compound	symmetry	case	theory	result	measured
Sn<sub>2</sub>OIF	Cmme	-	r2SCAN+rVV10, averaged at 300 K	average effective mass of holes 1.14 m_e	-
TbRhP	P-6m2	-	r²SCAN	mean atomic volume 18.6 Å³ per atom	-
CaLa<sub>3</sub>H<sub>11</sub>	R3m	-	r²SCAN	D<sub>calc</sub> 4.39 g/cm3; decomposition energy ΔE<sub>d</sub> (compound minus competing phases) 6 meV atom⁻¹; E<sub>coh</sub> per atom 3.32 eV/atom	-
Hf<sub>9</sub>Pb<sub>2</sub>C<sub>8</sub>	R-3m	-	r2SCAN+rVV10	net magnetization 0.00 Bohr magnetons per atom	-
Te<sub>5</sub>O<sub>12</sub>F<sub>6</sub>	P-3	-	r2SCAN+rVV10	net magnetization 0.00 Bohr magnetons per atom	-
surface layer of Ir<sub>3</sub>Pt on the (111) face of iridium	-	-	RPBE with the computational hydrogen electrode	overpotential for oxygen electroreduction 0.909 V	-
CsLa3SbTe	Immm	(001) surface	GGA-PBE	electron work function 2.28 eV	-
RaBaO2	P-3m1	-	HSE	calculated minimum direct band gap 3.14 eV	-
CoRuP(2 1 0) slab	Pnma	-	PET-MAD	E<sub>TS</sub> for H<sub>2</sub>O dissociation (relaxed and evaluated with an ML potential) 0.27 eV; MLIP molecular adsorption energy of H<sub>2</sub>O (MLIP-relaxed structures) -0.57 eV; MLIP energy of adjacent coadsorbed H<sub>2</sub>O fragments (MLIP-relaxed structures) -0.12 eV	-
InI	Fm-3m	-	r²SCAN	formation enthalpy -0.51 eV/atom	InI (Cmcm): formation enthalpy -116.3 kJ/mol (298 K)
GaSe doped to 10^17.2 cm⁻³ with cadmium and grown at 900 °C in 10^−2.5 bar of hydrogen with the anion chemical potential a fraction 1 of the way from the anion-poor to the anion-rich limit	-	-	VASP (PBEsol)	log10 hole carrier concentration (cm-3) 16.81; log10 of the compensating charge concentration in cm⁻³ 16.93; solute supersaturation Δμ -0.305 eV	-
ScIrAs(1 0 0) slab	Pnma	-	PET-MAD	MLIP molecular adsorption energy of CH<sub>4</sub> (MLIP-relaxed structures) -0.42 eV; MLIP energy of adjacent coadsorbed CH<sub>4</sub> fragments (MLIP-relaxed structures) -0.22 eV	-
Hg<sub>2</sub>P<sub>2</sub>Se<sub>6</sub>	C2/c	-	HSE06+D3	formation enthalpy -0.20 eV/atom	-
LiPt	P-6m2	-	r²SCAN	D<sub>calc</sub> 12.34 g/cm3; decomposition energy ΔE<sub>d</sub> (compound minus competing phases) -72 meV atom⁻¹; E<sub>coh</sub> per atom 4.27 eV/atom; N(E<sub>F</sub>) 0.28 per eV per atom	-
Cs3Bi2Cl9	P-3m1	-	r2SCAN+rVV10	D<sub>calc</sub> 4.08 g/cm3; decomposition energy ΔE<sub>d</sub> (compound minus competing phases) -10 meV atom⁻¹; E<sub>coh</sub> per atom 3.17 eV/atom	Cs3Bi2Cl9 (Pnma): density 3.848 g/cm³ (298 K)
SrO	P63/mmc	-	r²SCAN	D<sub>calc</sub> 4.24 g/cm3; decomposition energy ΔE<sub>d</sub> (compound minus competing phases) 86 meV atom⁻¹; E<sub>coh</sub> per atom 5.21 eV/atom	SrO (Fm-3m): cohesive energy 1002 kJ/mol (atomization energy of the solid, per formula unit); SrO (cubic, Fm-3m): density 5.1 g/cm³ (298 K)
Sr2Ca9O11	P-1	-	GW (G0W0@r2SCAN)	calculated bandgap 6.29 eV	-
KGeSiH	P3m1	-	r2SCAN+rVV10	formation enthalpy -0.20 eV/atom	-
CmCrGe<sub>3</sub>	P6<sub>3</sub>/mmc	-	r²SCAN	D<sub>calc</sub> 9.14 g/cm3; decomposition energy ΔE<sub>d</sub> (compound minus competing phases) 23 meV atom⁻¹; E<sub>coh</sub> per atom 4.14 eV/atom; N(E<sub>F</sub>) 0.35 per eV per atom	-
AlN grown at 1400 °C (anion share 1) with Mg at a doping level of 10^16 cm⁻³	-	-	VASP (PBEsol with hybrid band edges)	acceptor energy level 1.22 eV	-
1:1:1 H/I/SiH<sub>3</sub>-terminated Si(111) surface (ε = −2%)	-	-	VASP (HSE06)	ionization potential 4.99 eV; electron affinity χ<sub>s</sub> 4.05 eV	-
NdRh2In7	P4/mmm, tetragonal	-	r²SCAN	mean atomic volume 23.3 Å³ per atom	-
BaAgBi	P63/mmc	(10-11) surface	r2SCAN+rVV10	γ<sub>surf</sub> 0.68 J/m²	-
ZrAlSb	P4/nmm	-	r2SCAN+rVV10	formation enthalpy -0.46 eV/atom	-